Computed values

formula, symmetry, experiment, method, remark, heat of formation [eV per atom]
TaSnSe2, P-6m2, -, r2SCAN, -, -0.7
CaYZn4, Immm, -, rev-vdW-DF2, -, -0.4
MgCd2HgTe4, Pm, -, PET-OMat-S (machine-learned potential), -, -0.5
CsRbPbZn2S4, Cm, -, rSCAN, doubtful: it includes the strain energy of another functional's geometry, -1.0
ZnSnSb2, I-42d, -, PBEsol, -, 0.0
CaLu2S3, P-3m1, -, HSE06, doubtful: it includes the strain energy of another functional's geometry, -2.1
CaMg2NP, P4/mmm, -, r2SCAN, -, -1.0
BaMgAsH, P4/nmm, -, PET-MAD-S 1.6 (machine-learned potential), -, -1.0
ScNiAl2, Cmcm, -, vdW-DF-C09, -, -0.7
Ca6S5, C2/m, -, PBEsol, -, -2.0
BiScS3, P21/m, -, r2SCAN, -, -1.3
Al2Cu2S2TeSe, Cm, -, PBEsol, -, -0.5
Mg2Sc2Ir4B, I4/mmm, -, PET-OMat-S (machine-learned potential), -, -0.7
Al6P3AsSb2, P3m1, -, LDA, doubtful: it includes the strain energy of another functional's geometry, -0.4
SrCa3Au2Sb2, P-4m2, -, HSE06, -, -0.9
SiP, P-3m1, "SiP (Cmc21): formation enthalpy -61.9 kJ/mol, or -0.321 eV/atom (298 K)", MACE-MPA-0+D3(BJ) (machine-learned potential), -, -0.2